ZrRuSi4C6 [Pmm2]
functional: PBEsol+DMFT
maximum long-time d-shell magnetic moment in the paramagnetic phase: 0.121 Bohr magnetons
largest instantaneous d-shell magnetic moment: 1.567 Bohr magnetons
quasiparticle mass enhancement factor m*/mb: 1.056

IrMgRuTa [F4̄3m, No. 216]
functional: PBEsol+DMFT
maximum long-time d-shell magnetic moment in the paramagnetic phase: 0.050 Bohr magnetons
largest instantaneous d-shell magnetic moment: 1.406 Bohr magnetons
quasiparticle mass enhancement factor m*/mb: 1.058

Co₂FePt [P4/mmm, No. 123]
functional: PBEsol+DMFT
maximum long-time d-shell magnetic moment in the paramagnetic phase: 2.283 Bohr magnetons
largest instantaneous d-shell magnetic moment: 2.628 Bohr magnetons

Co₃Y₄Zn [Pmm2, No. 25], +0.5% (010) biaxial strain
functional: PBEsol+DMFT
maximum long-time d-shell magnetic moment in the paramagnetic phase: 0.347 Bohr magnetons
largest instantaneous d-shell magnetic moment: 1.462 Bohr magnetons
quasiparticle mass enhancement factor m*/mb: 1.350

Co₄Mn₃Pt [P4̄m2, No. 115]
functional: PBEsol+DMFT
maximum long-time d-shell magnetic moment in the paramagnetic phase: 2.868 Bohr magnetons
largest instantaneous d-shell magnetic moment: 3.226 Bohr magnetons

Nb₂PtS₁₀Sn₂ [P3̄m1, No. 164]
functional: PBEsol+DMFT
maximum long-time d-shell magnetic moment in the paramagnetic phase: 0.226 Bohr magnetons
largest instantaneous d-shell magnetic moment: 1.685 Bohr magnetons
quasiparticle mass enhancement factor m*/mb: 1.171

LaMnRh₂Y [Pmmn, No. 59]
functional: PBEsol+DMFT
maximum long-time d-shell magnetic moment in the paramagnetic phase: 3.847 Bohr magnetons
largest instantaneous d-shell magnetic moment: 3.954 Bohr magnetons

CoFe₁₄Ni [I4/mmm, No. 139]
functional: PBEsol+DMFT
maximum long-time d-shell magnetic moment in the paramagnetic phase: 1.862 Bohr magnetons
largest instantaneous d-shell magnetic moment: 2.380 Bohr magnetons

Mn2Co3Ga [P-3m1]
functional: PBEsol+DMFT
maximum long-time d-shell magnetic moment in the paramagnetic phase: 3.236 Bohr magnetons
largest instantaneous d-shell magnetic moment: 3.457 Bohr magnetons

Pt₃Rh [Pmmn, No. 59]
functional: PBEsol+DMFT
maximum long-time d-shell magnetic moment in the paramagnetic phase: 0.274 Bohr magnetons
largest instantaneous d-shell magnetic moment: 1.313 Bohr magnetons
quasiparticle mass enhancement factor m*/mb: 1.113

CrF₆Pb [R3̄m, No. 166]
functional: PBEsol+DMFT
maximum long-time d-shell magnetic moment in the paramagnetic phase: 1.958 Bohr magnetons
largest instantaneous d-shell magnetic moment: 2.204 Bohr magnetons

Ni3Co4Ga [P4/mmm]
functional: PBEsol+DMFT
maximum long-time d-shell magnetic moment in the paramagnetic phase: 0.895 Bohr magnetons
largest instantaneous d-shell magnetic moment: 1.617 Bohr magnetons
quasiparticle mass enhancement factor m*/mb: 2.360

CrRhPtPd [P4mm]
functional: PBEsol+DMFT
maximum long-time d-shell magnetic moment in the paramagnetic phase: 1.353 Bohr magnetons
largest instantaneous d-shell magnetic moment: 2.510 Bohr magnetons
quasiparticle mass enhancement factor m*/mb: 1.805

CuNiPTe₂ [Cmc2₁, No. 36], in the unit cell of PtCuPTe₂
functional: PBEsol+DMFT
maximum long-time d-shell magnetic moment in the paramagnetic phase: 0.080 Bohr magnetons
largest instantaneous d-shell magnetic moment: 1.046 Bohr magnetons
quasiparticle mass enhancement factor m*/mb: 1.107

Co₅Fe₃Mn₂ [P4/mmm, No. 123]
functional: PBEsol+DMFT
maximum long-time d-shell magnetic moment in the paramagnetic phase: 1.503 Bohr magnetons
largest instantaneous d-shell magnetic moment: 2.243 Bohr magnetons
quasiparticle mass enhancement factor m*/mb: 2.385

Co₇Mo₆ mu phase, 3 GPa
functional: PBEsol+DMFT
maximum long-time d-shell magnetic moment in the paramagnetic phase: 0.467 Bohr magnetons
largest instantaneous d-shell magnetic moment: 1.778 Bohr magnetons
quasiparticle mass enhancement factor m*/mb: 1.381